Computed values

compound, symmetry, method, real dielectric function ε_1(633 nm), absorptive part ε_2 of the complex permittivity for 633 nm light
TiFe3C, "Pm-3m, #221", r²SCAN, 6.7, 24
ScAu4, "I4/m, #87", r²SCAN, -0.93, 27
LaMgIn2, "P4/mmm, #123", r²SCAN, -15, 22
MgRh4In3, "I4/mmm, #139", r²SCAN, 0.10, 20
Sr2Au2Bi, P4/mbm, r2SCAN+rVV10, 1.0, 19
ZrPtH, "P4/nmm, #129", r²SCAN, 10, 15
Rh12Si5, I4/m, r²SCAN, -7.2, 23
YRh2Pt3, "Cmmm, #65", r²SCAN, -13, 22
In7Ga5, "Pmm2, #25", r²SCAN, -46, 17
Y2CuAl7, "P4mm, #99", r²SCAN, -1.8, 31
La3Pt2Zn9, "Immm, #71", r²SCAN, -6.9, 18
SrMo2Si2C, "P4/mmm, #123", r²SCAN, 3.9, 24
SrPdSbO6, "P312, #149", r²SCAN, 4.5, 0.40
Tb3Pd7P4, "C2/m, #12", r²SCAN, 4.9, 14
Ca3Ni2Ge4, "C2/m, #12", r²SCAN, 0.62, 13
La3Pt2Sn3, Cmcm, r²SCAN, 4.9, 19